Computed values

Formula  Symmetry  Method  Result
Ba2SnS3  P-3m1  GGA-PBEsol  lowest zone-center optical phonon frequency (negative if imaginary) 19.03 cm-1; ε∞ (isotropic average) 7.102; n∞ (orientational average) 2.665
B2 In1 P3  #156  GGA-PBEsol  lowest zone-center optical phonon frequency (negative if imaginary) 37.74 cm-1